Simulation summary

When an O atom (bonded to 3 Ga and 1 Zn; 3.47 Å from the defect) at an O vacancy holding two H (charge +2; as one H on metal and a hydroxyl; the missing O was bonded to 3 Ga; nearest metals Ga at 1.8 Å, Ga at 1.8 Å, Ga at 2.5 Å, Ga at 3.3 Å and Ga at 3.4 Å) in amorphous GaZnO_x (Ga/Zn = 5/1) is calculated with r2SCAN (remark: such values missed their lab check; a learned potential made the glass), the ¹⁷O quadrupolar coupling constant C_Q is -2.99 MHz and the asymmetry parameter η of the electric field gradient tensor is 0.50.

When an O atom (bonded to 3 Ga; 2.75 Å from the defect) (the higher in coupling of 2 such) at an O vacancy with one H 3.2 Å away (charge -1; as H on metal; the missing O was bonded to 3 Ga; the metals nearest to the vacant site are Ga at 1.6 Å, In at 1.8 Å, Ga at 2.1 Å, Ga at 3.1 Å and Ga at 3.4 Å) in amorphous InGaO_x (In/Ga = 1/5) is calculated with r2SCAN (remark: such values missed their lab check; a learned potential made the glass; metals trap two of the electrons, and in HSE06 such forms are almost never as stable as charge +1), the ¹⁷O quadrupolar coupling constant C_Q is 6.09 MHz and the asymmetry parameter η of the electric field gradient tensor is 0.51.

When an O atom (bonded to 3 In and 1 Zn; 3.13 Å from the defect) at interstitial H (charge +1; as a hydroxyl; nearest metals Zn at 2.3 Å, Zn at 2.5 Å, Zn at 2.5 Å, Zn at 2.6 Å and Ga at 2.8 Å) in amorphous oxide with a metal composition of In:Ga:Zn = 2:1:3 is calculated with HSE06 on r2SCAN geometries (remark: such values missed their lab check; a learned potential made the glass), the ¹⁷O quadrupolar coupling constant C_Q is 3.96 MHz.

We ran LAK on r2SCAN geometries on an O atom (bonded to 1 Ga and 3 Zn; 3.53 Å from the defect) at interstitial H (charge +1; as a hydroxyl; nearest metals Ga at 2.5 Å, In at 2.6 Å, In at 2.7 Å, Ga at 2.9 Å and Zn at 3.0 Å) in amorphous oxide with a metal composition of In:Ga:Zn = 1:1:2 (remark: such values missed their lab check; a learned potential made the glass; the sign means little, as η is near 1) and found that its ¹⁷O quadrupolar coupling constant C_Q is 3.39 MHz.

When an O atom (neighbours Ga at 1.85 Å (which has 3 O), Ga at 1.89 Å (4 O), Ga at 1.90 Å (5 O); 2.15 Å from the defect) at an O vacancy holding one H (charge +1; as H on metal; the missing O was bonded to 3 Ga; nearest metals Ga at 1.7 Å, Ga at 1.9 Å, Ga at 2.4 Å, Ga at 3.6 Å and Ga at 3.8 Å) in amorphous In-Ga-Zn oxide (In:Ga:Zn = 1:4:1) is calculated with r2SCAN (remark: such values missed their lab check; a learned potential made the glass), the ¹⁷O quadrupolar coupling constant C_Q is 6.24 MHz and the asymmetry parameter η of the electric field gradient tensor is 0.04.

We ran LAK on r2SCAN geometries on an O atom (bonded to 1 In and 2 Zn at 1.91 to 2.05 Å) in amorphous In-Zn oxide (In:Zn = 1:3) (defect-free, quenched sample 6) (remark: such values missed their lab check; a learned potential made the glass) and found that its ¹⁷O quadrupolar coupling constant C_Q is 3.75 MHz.

We ran HSE06 on r2SCAN geometries on an O atom (bonded to 2 Ga and 1 Zn; 2.93 Å from the defect) at an O vacancy holding two H (charge +2; as one H on metal and a hydroxyl; the missing O was bonded to 2 Ga and 1 Zn; nearest metals Ga at 1.9 Å, Ga at 1.9 Å, Ga at 3.5 Å, Zn at 3.8 Å and Ga at 3.8 Å) in amorphous Ga-Zn oxide (Ga:Zn = 1:1) (remark: such values missed their lab check; a learned potential made the glass; includes a lasting rearrangement of the glass) and found that its ¹⁷O quadrupolar coupling constant C_Q is 5.83 MHz.

When an O atom (bonded to 3 In and 1 Zn; 3.86 Å from the defect) at interstitial H (charge +1; as a hydroxyl; nearest metals Zn at 2.3 Å, In at 2.6 Å, In at 2.7 Å, In at 2.7 Å and In at 2.8 Å) in amorphous InZnO_x (In/Zn = 2/1) is calculated with HSE06 on r2SCAN geometries (remark: such values missed their lab check; a learned potential made the glass; the structure isn't a minimum in HSE06; the sign means little, as η is near 1), the ¹⁷O quadrupolar coupling constant C_Q is -1.25 MHz.

When an O atom (of a hydroxyl; neighbours Ga at 1.99 Å (which has 6 O), In at 2.13 Å (4 O); H at 0.987 Å; 0.99 Å from the defect) at interstitial H (charge -1; as a hydroxyl; nearest metals Ga at 2.7 Å, Ga at 2.7 Å, In at 2.8 Å, In at 2.8 Å and Ga at 3.2 Å) in amorphous InGaO_x (In/Ga = 3/1) is calculated with r2SCAN (remark: such values missed their lab check; a learned potential made the glass; metals trap two of the electrons, and in HSE06 such forms are almost never as stable as charge +1; includes a lasting rearrangement of the glass), the ¹⁷O quadrupolar coupling constant C_Q is 5.36 MHz and the asymmetry parameter η of the electric field gradient tensor is 0.54.

We ran LAK on r2SCAN geometries on an O atom (bonded to 4 Zn at 1.97 to 2.05 Å) in amorphous InZnO_x (In/Zn = 1/5) (defect-free, quenched sample 5) (remark: such values missed their lab check; a learned potential made the glass) and found that its ¹⁷O quadrupolar coupling constant C_Q is 4.03 MHz.

When an O atom (bonded to 2 In and 2 Zn; 3.30 Å from the defect) at an O vacancy (charge 0; the missing O was bonded to 1 In and 2 Zn; nearest metals Zn at 1.6 Å, Zn at 1.6 Å, In at 1.9 Å, Zn at 3.3 Å and Zn at 3.4 Å) in amorphous In-Zn oxide (In:Zn = 1:2) is calculated with LAK on r2SCAN geometries (remark: such values missed their lab check; a learned potential made the glass), the ¹⁷O quadrupolar coupling constant C_Q is -2.30 MHz.

We ran LAK on r2SCAN geometries on an O atom (bonded to 4 Ga at 1.90 to 2.17 Å) in amorphous In-Ga oxide (In:Ga = 1:2) (defect-free, quenched sample 5) (remark: such values missed their lab check; a learned potential made the glass) and found that its ¹⁷O quadrupolar coupling constant C_Q is -3.05 MHz.